Simulation summary

When Nb at the Mo position (Nb$_{\mathrm{Mo}}$) in tetragonal CrMo$_{2}$W (No. 123) (1 out of 16) is calculated with r2SCAN meta-GGA, the ΔE$_{sub}$ is -0.22 eV.
We ran HSE06 hybrid DFT on the (110) orthorhombic In$_{3}$Te surface (No. 62) (8.8-Å-thick slab) (remark: doubtful: it includes the strain energy of another functional's geometry) and found that its surface formation energy is 0.23 J/m².
When a sheet of HfPt2S2Se4 (C2/m) (2 layers) is calculated with HISS+SOC, the hole effective mass (harmonic mean over directions) is 0.562 m_e.
We ran HSE06+D3(BJ) on a freestanding sheet of monoclinic Hf$_{5}$S$_{7}$Se$_{3}$ (No. 8) (1-layer-thick film) and found that its ionisation energy is 6.55 eV.
We ran r2SCAN meta-GGA on the (110) tetragonal Al$_{3}$LaSc$_{2}$ surface (No. 123) (4.9-Å-thick slab) and found that its work function φ is 3.08 eV.
When the (100) orthorhombic Al$_{2}$MoTi surface (No. 44) (12.2-Å-thick slab) is calculated with WC, the electronic DOS in a window of about ±0.2 eV centered on the Fermi energy is 0.821 states/eV per atom.
When the (110) surface of GaGe2Bi (I-42d) (4.2 Å film) is calculated with HSE06 hybrid DFT, the calculated energy band gap is 0.00 eV.
We ran r2SCAN meta-GGA on monoclinic CuIrS$_{3}$ (No. 12) and found that its mean atomic volume is 17.2 Å³ per atom.
We ran vdW-DF-cx on the (110) cubic Co$_{2}$SiZn surface (No. 225) (5.9-Å-thick slab) and found that its electronic DOS in a window of about ±0.2 eV centered on the Fermi energy is 0.926 states/eV per atom.
When tetragonal HfSnZr (No. 129) is calculated with DFT (PBEsol), the electronic DOS in a window of about ±0.2 eV centered on the Fermi energy is 0.712 states/eV per atom.
We ran r2SCAN+SOC on a neutral vanadium vacancy defect (Va$_{\mathrm{V}}$) (next to 8 V) in cubic RuV$_{7}$ (No. 229) (Ru-rich limit, 32-atom supercell) (remark: doubtful: it includes the strain energy of another functional's geometry) and found that its formation energy E$_{f}$ is 2.42 eV.
We ran PBEsol+SOC on Co at the Mn position (Co$_{\mathrm{Mn}}$) in tetragonal H$_{5}$MnRb$_{3}$ (No. 140) (1 out of 4) (remark: not the ground state) and found that its total magnetization of the cell is 18 Bohr magnetons, its maximum site-projected spin moment is 4.126 Bohr magnetons and its largest single-atom μ$_{orb}$ (magnitude) is 0.145 Bohr magnetons.
We ran optPBE-vdW on a neutral Si antisite on the Ge site (Si$_{\mathrm{Ge}}$) in monoclinic CGeSi$_{8}$ (No. 8) (60-site supercell, all Δμ = 0 relative to the elemental phases) (remark: doubtful: it includes the strain energy of another functional's geometry) and found that its formation energy E$_{f}$ is -0.14 eV.
When Au substituting for Hg in Mg2CdHgSe4 (I-42m) (1 in 4) is calculated with r2SCAN0 (remark: doubtful), the total magnetization of the cell is 1 Bohr magnetons.
When the (11-20) surface of CsSrSbBr6 (P312) (11.4 Å film) is calculated with HSE06 hybrid DFT (remark: doubtful: the cells may differ in a second way, such as a distortion that only some of them made, so their differences needn't come from the stated change), the calculated lowest direct band-gap energy E$_{dir}$ is 3.604 eV.
When RbLiSnBr3Cl3 (P1) is calculated with DFT (PBEsol), the formation energy from the elements is -1.35 eV/atom.
When a neutral In vacancy defect (Vac$_{\mathrm{In}}$) (4-fold site) in tetragonal BaIn$_{2}$IrPd (No. 129) (30-site supercell, all Δμ = 0 relative to the elemental phases) is calculated with PET-OMAD-S (machine-learned potential), the formation energy E$_{f}$ is 2.62 eV.
We ran HSE06 hybrid DFT on the (110) monoclinic NbO$_{4}$V surface (No. 12) (11.0-Å-thick slab) and found that its ionisation energy is 6.17 eV.
When a neutral O vacancy defect (Vac$_{\mathrm{O}}$) (next to 4 Cu) in cubic Cu$_{5}$O$_{8}$Zn (No. 216) (28-site supercell, all Δμ = 0 relative to the elemental phases) is calculated with DFT (PBEsol), the formation energy E$_{f}$ is 0.57 eV.
We ran PET-OMat-S (machine-learned potential) on hexagonal Mn$_{5}$Si (No. 189) and found that its isotropic shear modulus μ (Hill approximation) is 63.14 GPa, its VRH Young's modulus is 164.7 GPa, its c$_{11}$ is 242.4 GPa, its c$_{12}$ is 156.2 GPa, its c$_{13}$ is 41.41 GPa and its c$_{33}$ is 302.9 GPa.
When the (010) triclinic Si$_{4}$TiZr surface (No. 2) (15.1-Å-thick slab) is calculated with HSE06 hybrid DFT, the electronic DOS in a window of about ±0.2 eV centered on the Fermi energy is 0.240 states/eV per atom.
When a neutral Zr vacancy defect (Vac$_{\mathrm{Zr}}$) (14-fold site) in tetragonal Pd$_{5}$Zr$_{3}$ (No. 123) (cell size N$_{atoms}$ = 32) is calculated with HSE06 hybrid DFT, the electronic DOS in a window of about ±0.4 eV centered on the Fermi energy is 0.467 states/eV per atom.
When the (10$\bar{1}$0) trigonal AlPd$_{3}$Sc$_{2}$ surface (No. 164) (3.9-Å-thick slab) is calculated with HSE06 hybrid DFT, the calculated energy band gap is 0.00 eV.
We ran MS0 on the (11$\bar{2}$0) hexagonal Mg$_{5}$Zn surface (No. 187) (9.4-Å-thick slab) and found that its calculated energy band gap is 0.00 eV.